DFT results

With GGA-PBE, we obtain for CrGeTe2 (Pnnm) (+1.6% biaxial strain in (001), no Poisson relaxation) a net moment of 1.00 μB per atom. With GGA-PBE, we obtain for ordered SrZr0.5Ti0.5O3 (P4mm) a density of 5.032 g/cm³, a mean distance to the nearest neighbour of 2.118 Å, a lattice constant a of 4.047 Å, a lattice constant c of 8.268 Å and a shortest distance from Ti to another atom of 1.819 Å. With PBE+U, we obtain for KSr2V3O10 (P4/mmm) a net moment of 0.00 μB per atom. With PET-MAD-S 1.6+D3(BJ) (machine-learned potential), we obtain for 1T-HfS2 (+1.6% isotropic strain within the (0001) plane) a volume of 22.9 Å³ per atom. Calculations on SnSiC2 (P-4m2) (+1.6% biaxial strain in the (001) plane) with GW (G0W0@PBE) yield a calculated smallest direct gap of 2.527 eV. With SevenNet-0 (machine-learned potential), we obtain for Cu2CdO4 (I4_1/amd) a volume of 12.7 Å³ per atom. Calculations on PbCl2-type SrF2 with r²SCAN yield a calculated smallest direct gap of 7.757 eV. Calculations on ordered Ga0.75Al0.25P0.25As0.75 (Amm2) (uniaxial strain ε = -1.6% along [010]) with GGA-PBE yield a mean electron mass of 0.06 electron masses. With GGA-PBEsol, we obtain for LaLuO3 (P3m1) a shear modulus (Hill average) of 30.30 GPa, a Young's modulus (Hill average) of 84.67 GPa, an elastic constant C11 of 225.2 GPa, an elastic constant C12 of 157.6 GPa and an elastic constant C13 of 90.88 GPa. With HSE, we obtain for a nanosheet of ZrTe5 (remark: doubtful: the step to a band edge, which was taken from another method's bands, may not hold here) a calculated band gap of 0.00 eV. With HSE06@PBE, we obtain for ordered AlSe0.625S0.375 (P3m1) a calculated smallest direct gap of 3.168 eV. Calculations on Ti3Ta2Ru4Cu (P4mm) with GGA-PBE yield a density of states within about 0.2 eV of the Fermi level of 0.455 states/eV per atom.